1. an As dangling bond (backed by two Ga and one As) with added NH2 near the interface of Al2O3 on As-terminated GaAs(001), 1.2 Å into the GaAs from interface 2, the lower As-terminated (001) face of GaAs against Al2O3: HSE06 hybrid DFT (remark: one site in one model; the passivant also bonds to other atoms; this method missed its lab check) isotropic 75As hyperfine splitting constant of the atom bearing the most spin density, in the -1 charge state 586.4 MHz
2. an As dangling bond (backed by one Al, one Ga and one In) with added S near the interface of Al2O3 on As-terminated In0.5Ga0.5As(001), 0.8 Å into the In0.5Ga0.5As from interface 2, the lower As-terminated (001) face of In0.5Ga0.5As against Al2O3: HSE06 hybrid DFT (remark: one site in one model; the passivant also bonds to other atoms; this method missed its lab check) isotropic 75As hyperfine splitting constant of the atom bearing the most spin density, in the 0 charge state 101.6 MHz